Simulation summary

At the r2SCAN level, rhombohedral SnSb₂S₂Te₂ (space group No. 166) shows a density of states N(E) averaged over approximately EF ± 0.2 eV of 0.142 states/eV per atom.
According to vdW-DF-C09, a two-dimensional crystal of rhombohedral GeBi₂SeTe₃ (space group No. 160) (2-layer-thick film) (remark: doubtful: the k-mesh, or the interpolation on it, may be too coarse) has a density of states N(E) averaged over approximately EF ± 0.2 eV of 0.271 states/eV per atom.